Computed values

compound  system  functional  remark  tilt of the tails from the surface normal [degrees]
pristine Ta(110)  ordered monolayer of the phosphonic acid C11H23O3P (R-PO(OH)2 → RPO3H* + ½ H2, R = undec-10-enyl), molecules packed at 4.35 per nm², 1 to a cell  rev-vdW-DF2  this kind of calculation missed its lab check; such tilts were far too large  39
bare Pt(111)  ordered monolayer of the phosphonic acid C11H25O4P (R-PO(OH)2 → RPO3H* + ½ H2, R = 11-hydroxyundecyl), 3.75 molecules per nm², 1 per cell  rev-vdW-DF2  this kind of calculation missed its lab check; such tilts were far too large  50